Calculated properties

Q: What does HSE06 + one-dimensional multiphonon theory give for scandium on the zinc site (Sc_Zn) in sphalerite (ZnS) (overall spin moment 0 μB when the defect charge is +1, 1 μB when it is 0) (remark: other routes probably dominate; such values missed their lab check badly, and real capture can be far faster)?
A: The direct multiphonon capture cross-section at 300 K (electron capture at charge +1) is 1.3e-19 cm², the direct multiphonon capture cross-section at 150 K (electron capture at charge +1) is 3.1e-19 cm², the direct multiphonon capture cross-section at 450 K (electron capture at charge +1) is 7.4e-20 cm², the direct multiphonon capture coefficient at 300 K (electron capture at charge +1) is 3.4e-12 cm³/s and the activation energy of the capture cross-section near 300 K (electron capture at charge +1) is -0.04 eV.

Task: estimate the LAK on r²SCAN geometries result for an O atom (bonded to 2 In and 2 Zn; 3.80 Å from the defect) at interstitial H (charge -1; as H on metal; nearest metals In at 1.9 Å, Zn at 2.0 Å, In at 2.2 Å, In at 3.0 Å and In at 3.4 Å) in amorphous indium zinc oxide with an atomic In:Zn ratio of 1:1 (remark: such values missed their lab check; a learned potential made the glass; usually not the lowest form at this charge; includes a lasting rearrangement of the glass).
Answer: quadrupole coupling C_Q of ¹⁷O -2.04 MHz

Q: What does transition-state theory on r²SCAN+rVV10 give for an individual Os atom on the (100) surface of Ir (remark: this method missed its lab check on barriers)?
A: The rate per path of hopping in the easiest direction (25 °C) is 1.5e-12 s⁻¹, the rate per path of hopping in the easiest direction (100 °C) is 1.1e-07 s⁻¹, the rate per path of hopping in the easiest direction (250 °C) is 0.037 s⁻¹ and the rate per path of hopping in the easiest direction (400 °C) is 43 s⁻¹.

Q: What does rev-vdW-DF2 give for Mg in place of one Mo atom 4.6 Å below the Mo/Si-terminated tetragonal MoSi2(110) surface (remark: this method missed its lab check on pure metals)?
A: The substitution energy (Mg taken from solid Mg, Mo returned to solid Mo) is 3.05 eV.